DFT results

[HSE06 on r2SCAN geometries] underdense amorphous InGaZnO4 of density 4.75 g/cm³, H atom (neighbours Ga at 1.55 Å (which has 3 O); nearest O at 2.69 and 2.82 Å) at an O vacancy holding one H (charge -1; as H on metal; the missing O was bonded to 2 In and 1 Ga; nearest metals Ga at 1.7 Å, In at 2.6 Å, Ga at 3.2 Å, Zn at 3.3 Å and In at 3.5 Å) (remark: such values missed their lab check, which had only other elements; a learned potential made the glass; it may ionize in a larger cell; metals trap two of the electrons, and in HSE06 such forms are almost never as stable as charge +1): ²H quadrupolar coupling constant (C_Q) = 0.077 MHz, quadrupolar asymmetry = 0.02